With r²SCAN, we obtain for an O atom (neighbours Ga at 1.89 Å (which has 4 O), In at 2.03 Å (4 O), Zn at 2.09 Å (4 O); 2.01 Å from the defect) at an O vacancy (charge 0; the missing O was bonded to 1 In, 2 Ga and 1 Zn; nearest metals Zn at 1.7 Å, Ga at 1.8 Å, Ga at 1.9 Å, In at 2.5 Å and Zn at 3.7 Å) in reduced-density amorphous InGaZnO$_{4}$ (ρ = 5.24 g cm⁻³) (remark: not checked against measurements; a learned potential made the glass; with the core hole its sign may differ) an initial-state O 1s binding-energy shift (relative to its element's mean in the defect-free film) of -0.05 eV and an initial-state O 1s binding-energy shift (relative to the same atom without the defect) of 0.76 eV.